Simulation summary

GAM gives NiMnYGe2 (No. 119) a density of states N(E) averaged over approximately EF ± 0.2 eV of 0.498 states/eV per atom, a spin polarization P close to the Fermi level of -25.33 % and a maximum local spin moment of 3.618 μB.
r²SCAN-L gives C15 Ni2Sc (uniaxial strain ε = +2% along [001]) a density of states N(E) averaged over approximately EF ± 0.2 eV of 0.729 states/eV per atom.
GGA-PBEsol predicts that plutonium(III) oxide (Pu2O3) (No. 164) (uniaxial strain ε = +1.2% along [11-20]) (remark: doubtful) has a density of states N(E) averaged over approximately EF ± 0.2 eV of 1.917 states/eV per atom and a spin polarization P close to the Fermi level of 100 %.
GGA-PBEsol predicts that Au4HfScSi2 (No. 38) (lattice parameters set to ScHfPt4Si2 values) has a density of states N(E) averaged over approximately EF ± 0.2 eV of 0.318 states/eV per atom, a modulus of rigidity (Hill average) of 65.43 GPa, a polycrystalline Young's modulus (Hill) of 179.4 GPa, a Poisson's ratio (Hill) of 0.371, a longitudinal wave velocity of the polycrystalline aggregate of 4.743 km s⁻¹ and a transverse sound velocity vt of the polycrystalline aggregate of 2.150 km s⁻¹.
r²SCAN+rVV10 predicts that Sb3AsSeS2 (No. 8) (remark: doubtful) has a density of states N(E) averaged over approximately EF ± 0.2 eV of 0.074 states/eV per atom.
r²SCAN-L predicts that Mo2Co3Ni3 (P-6m2) has a density of states N(E) averaged over approximately EF ± 0.2 eV of 0.961 states/eV per atom.
r²SCAN predicts that antifluorite Be2Si has a density of states N(E) averaged over approximately EF ± 0.2 eV of 0.120 states/eV per atom.
HSE gives orthorhombic chromium monoboride (strained +3% in shear between [001] and [010]) a density of states N(E) averaged over approximately EF ± 0.2 eV of 0.414 states/eV per atom, a Fermi velocity averaged over the Fermi surface of 4.922 10⁵ m/s, an E_strain of 5.461 meV per atom and a shear stress τ of 7.347 GPa.
GGA-PBEsol gives PtLa (No. 194) a density of states N(E) averaged over approximately EF ± 0.2 eV of 0.560 states/eV per atom, a Fermi velocity averaged over the Fermi surface of 5.896 10⁵ m/s, a modulus of rigidity (Hill average) of 24.65 GPa, a polycrystalline Young's modulus (Hill) of 67.93 GPa, an elastic stiffness constant C11 of 124.7 GPa and an elastic stiffness constant C12 of 88.07 GPa.
r²SCAN gives CoMn5 (No. 38) a density of states N(E) averaged over approximately EF ± 0.2 eV of 1.215 states/eV per atom.
MS-B86bl predicts that NiTa3 (No. 223) has a density of states N(E) averaged over approximately EF ± 0.2 eV of 0.958 states/eV per atom.
GAM predicts that La3Pt2CuIn3 (P-62m) (+1.5% shear strain between [0001] and [1-100]) has a density of states N(E) averaged over approximately EF ± 0.2 eV of 0.635 states/eV per atom, an E_strain of -16.96 meV per atom and a shear stress τ of 0.780 GPa.
LAK gives Al2Pd5Y (No. 139) (P = 20 GPa) a density of states N(E) averaged over approximately EF ± 0.2 eV of 0.228 states/eV per atom.
GGA-PBEsol gives PdCo2CrN (No. 123) (uniaxial strain ε = +1.6% along [001]) a density of states N(E) averaged over approximately EF ± 0.2 eV of 1.163 states/eV per atom, a spin polarization P close to the Fermi level of 6.31 % and a maximum local spin moment of 1.796 μB.
DFT-LDA gives AlAg2 (No. 139) a density of states N(E) averaged over approximately EF ± 0.2 eV of 0.213 states/eV per atom and a Fermi velocity averaged over the Fermi surface of 12.13 10⁵ m/s.
GGA-PBEsol gives In4AuLiLa2 (No. 38) a density of states N(E) averaged over approximately EF ± 0.2 eV of 0.499 states/eV per atom.